DFT results

r²SCAN+rVV10 predicts that RbSnS3 (P-1) has a computed bandgap energy of 1.81 eV.
r²SCAN+U shifted to the HSE06 gap gives GaMoO3 (C2/c, No. 15) a static index of refraction (electronic only) of 2.01, an ε_∞ of 4.03, an optical constant n at 589 nm of 2.07, a long-wavelength Δn of 0.048, a double refraction for 589 nm light of 0.059 and a threshold energy for direct absorption of 1 per micrometer of 3.20 eV.
r²SCAN gives CrU2S6 (P21/c) an E_form of -1.49 eV per atom.
r²SCAN+rVV10 predicts that C16H20O3S (Cc) has an E above hull of 134 meV atom⁻¹, an E_coh per atom of 4.76 eV per atom and a density of 1.34 g/cm³.
r²SCAN predicts that MgNi2Ge (P6_3/mmc, No. 194) has a compression modulus of 106 GPa.
r²SCAN gives Ba3LaRh2O9 (P-3m1, No. 164) a mean Rh spin magnetic moment including the spin polarization it induces of 1.49 μB.
r²SCAN+rVV10 gives TiNbS4 (C2/m, No. 12) a reflectance dip wavelength of 410 nm and a R at the reflectance dip of 21 %.
r²SCAN gives Co5Ge7 (I4mm, No. 107) an ε″ (interband, 3 eV) of 15 and an ε″ (interband, 5 eV) of 19.
r²SCAN+rVV10 gives C10H10Cl2CuN2 (P2_1/c, No. 14) a mean atomic volume of 10.6 A^3/atom.
r²SCAN gives FePtCu (Imm2) an abs(m_spin) on Fe (SOC) of 3.26 μB, an abs(m_spin) on Pt (SOC) of 0.32 μB and a net spin moment with SOC of 3.52 μB per formula unit.
r²SCAN predicts that La2Ti2O7 pyrochlore has a number of 5d electrons per lanthanum atom in filled states of 1.1, a La 5d-band center vs. VBM (occupied states) of -2.65 eV, a number of 4f electrons per lanthanum atom in filled states of 0.2, a La 4f-band center vs. VBM (occupied states) of -1.61 eV, a number of 3d electrons per titanium atom in filled states of 1.9 and a Ti 3d-band center vs. VBM (occupied states) of -2.74 eV.
r²SCAN+U predicts that MnCr(PO4)2 (P1) has an E_form of -2.33 eV per atom.
r²SCAN gives V4Mn2Fe3 (P-3m1, No. 164) a mean atomic volume of 12.9 A^3/atom.
r²SCAN predicts that LaYCu2O2Se2 (P4mm) has a hole effective mass in the ab plane of 0.64 m0 and an effective mass of holes in the c direction of 3.0 m0.
r²SCAN shifted to the HSE06 gap gives CsCuAlF6 (Imma, No. 74) a threshold energy for direct absorption of 1 per micrometer of 5.41 eV, a computed absorption onset relative to the band gap of 0.75 eV, a threshold energy for direct absorption of 10 per micrometer of 6.28 eV, an absorption coefficient at 589 nm from direct transitions of 0.00 per μm and an ideal solar cell efficiency η (thickness L = 0.5 μm, direct absorption) of 0.0 %.
r²SCAN+rVV10 gives Cs2VAs2 (Ibam) an electron mass parallel to the c-axis of 0.075 m0, an electron m* (∥ b) of 2.1 m0 and a conduction-band effective mass along a of 7.4 m0.